r2SCAN gives HfGeO4 (space group I41md) (remark: without LO-TO splitting) an ω_max(Γ) of 846 cm⁻¹.
PBE+D3(BJ) gives a sheet of Ga2SeS an average in-plane Young's modulus of the sheet of 74.15 N/m.
r2SCAN predicts that Al2ScYO6 (space group P21/c) has a directionally averaged hole effective mass (harmonic mean) of 1.223 m0.
PBEsol predicts that Al6Ru3Ti (space group Amm2) has an E_form of -0.53 eV/atom.
PBE gives Fe3Mn (space group P-6m2) (remark: doubtful: it includes the strain energy of another functional's geometry) an E_form of 0.19 eV/atom.
rev-vdW-DF2 predicts that tetragonal WSrO4 (external pressure of 10 GPa) (remark: doubtful) has an electron band mass of 3.46 m0.
PBE predicts that Al3InO6 (space group R3) (at the lattice parameters of GaAl3O6) has a bulk elastic modulus of 265 GPa.
PBE predicts that MoWN2 (space group P-6m2) (-1% (0001) biaxial strain) has a lattice strain perpendicular to the (0001) planes of 0.731 %.
LDA gives cubic BiLi3 an average volume per atom of 17.7 A^3/atom.
PBEsol gives Hf2CN (space group R-3m) an average volume per atom of 11.8 A^3/atom.
PBEsol gives Ga2CuLiS4 (space group Ama2) an E_form of -0.77 eV/atom.
PBE+D3(BJ) gives Sn2S3Se (space group Pm) (+1% (100) biaxial strain) a directionally averaged hole effective mass (harmonic mean) of 0.593 m0, an energy relative to the unstrained structure of 1.847 meV atom⁻¹ and an average in-plane stress (tensile positive) of 1.345 GPa.
SevenNet-l3i5 (machine-learned potential) predicts that Al3GaZn2O8 (space group Cm) (remark: without LO-TO splitting) has an ω_max(Γ) of 790 cm⁻¹.
PET-OMat-S (machine-learned potential) predicts that MnFe2PdNi8 (space group P4mm) has an average volume per atom of 11.5 A^3/atom.
PBEsol gives Pt2GeSi (space group Cm) a mean density of states in a window of roughly ±0.4 eV centred on EF of 0.246 states/eV per atom.
PBE+D3(BJ) predicts that PtSSe (space group Cm) (Cm configuration) has a mean density of states in a window of roughly ±0.4 eV centred on EF of 0.188 states/eV per atom and a total energy with respect to the P3m1-ordered phase of 2.300 meV atom⁻¹.
Tersoff (force field) gives GeSi3 (space group R3m) (-0.75% (0001) biaxial strain) a wavenumber of the lowest-lying optical phonon at the Brillouin zone centre (negative if imaginary) of 146.1 cm⁻¹.
HSE06 predicts that ilmenite-type MnGeO3 (space group R-3) (at 10 GPa) has a net magnetic moment μ of 0.00 μB/atom.
GW (G0W0 from PBE) predicts that Sn2TiS4Se2 (space group P-3m1) (remark: doubtful: the step to a band edge, which was taken from another method's bands, may not hold here) has a computed band gap Eg of 1.28 eV.
LDA predicts that ZrVS2Se2 (space group P-3m1) has a computed band gap Eg of 0.00 eV.
PBEsol predicts that ZrHf5N6 (space group P4/mmm) has a density ρ of 12.96 g/cm^3, a ⟨dNN⟩ of 2.243 Å, a unit cell dimension a of 3.178 Å, a unit-cell edge length c of 13.54 Å and a ⟨d⟩ from the Zr site to its 6 NNs of 2.262 Å.
PBEsol predicts that MnCrO4 (space group Cmmm) (external pressure of 5 GPa) has a unit cell dimension a of 6.163 Å, a b of 6.167 Å, a unit-cell edge length c of 2.838 Å, a density ρ of 5.263 g/cm^3, a ⟨dNN⟩ of 1.866 Å and a minimum first-shell coordination distance d_min of O of 1.866 Å.
PBE predicts that Sn4TiS9Se (space group P3m1) (remark: doubtful: the gap is so narrow that the bands may be crossed or inverted) has a computed minimum direct band gap of 0.310 eV.
r2SCAN predicts that a sheet of SnPtTe4 (remark: doubtful: so small a gap may close between the k-points) has a computed band gap Eg of 0.07 eV.
PBE gives ZrGeO4 (space group P-4m2) a density ρ of 5.719 g/cm^3, a ⟨dNN⟩ of 1.963 Å, a unit cell dimension a of 3.468 Å, a unit-cell edge length c of 5.502 Å and a ⟨d⟩ from the Ge site to its 4 NNs of 1.933 Å.
PET-OMat-S (machine-learned potential) predicts that Ga2RuMn (space group P4/mmm) has a wavenumber of the lowest-lying optical phonon at the Brillouin zone centre (negative if imaginary) of 131.7 cm⁻¹.
PBEsol predicts that LaPbBaPO6 (space group F-43m) (+2% (001) biaxial strain) has an energy relative to the unstrained structure of 9.118 meV atom⁻¹ and an average in-plane stress (tensile positive) of 5.475 GPa.
PBE predicts that TiV (space group Pmmn) (on the lattice of TiTa) (remark: doubtful) has a mean Fermi velocity ⟨vF⟩ of 2.099 10⁵ m/s.
GFN1-xTB (tight binding) predicts that TiO2 (space group P3121) (ε_biax = +2% in the (0001) plane, all other strains zero) has an energy relative to the unstrained structure of 5.024 meV atom⁻¹ and an average in-plane stress (tensile positive) of 2.305 GPa.
r2SCAN+D3(BJ) gives In8TeS3Se4 (space group P3m1) an average volume per atom of 29.2 A^3/atom.
MACE-MPA-0 (machine-learned potential) gives SnSiO4 (space group P63) (-2% biaxial strain in the (0001) plane) an average volume per atom of 19.1 A^3/atom.
PBE predicts that TaHf (space group Cmmm) has an average volume per atom of 20.0 A^3/atom.